formula  case  theory  remark  E<sub>kin</sub> of the slab at 46.3 fs [eV]  E<sub>kin</sub> of the slab at 68.8 fs [eV]  E<sub>kin</sub> of the slab at 86.8 fs [eV]  E<sub>kin</sub> of the slab at 104.5 fs [eV]  E<sub>kin</sub> of the slab at 139 fs [eV]  E<sub>kin</sub> of the slab at 155.5 fs [eV]
amorphous SiO<sub>2</sub> with 4.1 nm⁻² Si-CH<sub>3</sub>  one impact of a neutral 15 eV Ar atom, incident normal to the surface, aimed at a point 0.1 Å from the highest Si atom, on a line 1.28 Å from H 1.7 Å above the top and 1.40 Å from C 0.8 Å above the top, slab at 0 K, depths below the host's highest atom, with negative values above it  r2SCAN molecular dynamics  the total energy wasn't well conserved; one trajectory, not a mean; a learned potential made the glass  4.35  5.91  7.07  6.04  5.60  4.87